the elementary step BCl2* → BCl* + Cl* on B-covered Mo(110) with 23.2 preadsorbed B atoms per nm² (lateral cell area: 1.12 nm²) was studied in r²SCAN+rVV10//rev-vdW-DF2 (remark: not checked against measurements), where its reaction energy (each species adsorbed separately) equals -0.85 eV.
Within optB88-vdW//rev-vdW-DF2, the elementary step CCCCC* + * → CCCC* + C* on Ir(111) (remark: not checked against measurements) is found to have a reaction energy (each species adsorbed separately) of -0.03 eV.
the elementary step CCN* + * → CN* + C* on Ru(10-15) was studied in RPBE//rev-vdW-DF2 (remark: not checked against measurements), where its reaction energy (each species adsorbed separately) equals -0.66 eV.
Within rev-vdW-DF2, the elementary step *SiCl2OC(CH3)(CHC(CH3)(O)) → *acac + *SiCl2 over NiSi2(111) (Si-terminated) (acac: acetylacetonate) (remark: not checked against measurements) is found to have a reaction energy (each species adsorbed separately) of 0.90 eV.
Within ωB97M-V//r²SCAN+rVV10, the reaction O-H* + Ru(C6H6)(chd) → O-Ru(C6H6)(chd·H)* (Ru(C6H6)(chd) = (benzene)(1,3-cyclohexadiene)ruthenium) at a full inhibitor layer of (dimethylamino)trimethylsilane (bound by SiMe3(NMe2) + H* → SiC3H9* + C2H7N; 2.8 per nm²), less one molecule per cell, on OH-terminated amorphous SiO2 (4.1 OH nm⁻²) (slab cell with a surface area of 1.45 nm²) (remark: not checked against measurements; one patch of a glass that a learned potential made; the slab has a lower form) is found to have a reaction energy (from the separated reactants to the adsorbed products) of -0.20 eV.
the reaction NH3* + Cl* → NH2* + HCl* on Al-terminated θ-CuAl2(001) was studied in RPBE//rev-vdW-DF2 (remark: not checked against measurements), where its reaction energy (each species adsorbed separately) equals 1.05 eV.
Within r²SCAN+rVV10//rev-vdW-DF2, the AlCl2 + NiCl2 → AlCl3 + NiCl reaction with all species adsorbed on Al/Ni-terminated NiAl(110) (remark: this method puts whole depositions too far uphill) is found to have a reaction energy (each species adsorbed separately) of -0.04 eV.
IrH(PF3)* → IrH* + PF3* on Al/Ir-terminated IrAl(110) was studied in r²SCAN+rVV10//rev-vdW-DF2 (remark: this method puts whole depositions too far uphill), where its reaction energy (each species adsorbed separately) equals 0.31 eV.
The reaction O-H* + BuCN → O-(BuCN·H)* (BuCN = pentanenitrile) on OH-terminated amorphous Al2O3 (7.2 OH nm⁻²) (slab cell with a surface area of 1.11 nm²) was studied in rev-vdW-DF2//r²SCAN+rVV10 (remark: not checked against measurements; one patch of a glass that a learned potential made; the slab has a lower form), where its reaction energy (from the separated reactants to the adsorbed products) equals -0.64 eV.
Within rev-vdW-DF2 on r²SCAN+rVV10 geometries, the reaction Ta-O + HF → Ta-F + H-O of one molecule with one Ta-O bond in Ta2O5 glass (avg. over 3 typical bond sites) (remark: the same calculation in r2SCAN+rVV10 missed its lab check on reaction energies; a learned potential made the glass; the search is unsure in glasses with a metal; many such bonds gave no path; at some sites the attacked bond doesn't fully break) is found to have a reaction energy (from the free gas and the empty glass, negative if favourable) of 0.41 eV.
Within optB88-vdW//rev-vdW-DF2, the reaction SiH4* + F* → SiH3* + HF* on Si-terminated C54-TiSi2(111) (remark: not checked against measurements; a pose with a barely broken bond is lower) is found to have a reaction energy (each species adsorbed separately) of 0.89 eV.
Within r²SCAN+rVV10//rev-vdW-DF2, the reaction Mo((CH3)3CN)2N* → Mo((CH3)3CN)2* + N* on Mo/N-terminated β-Mo2N(001) (remark: this method puts whole depositions too far uphill; the program warned about an electronic state) is found to have a reaction energy (each species adsorbed separately) of -0.54 eV.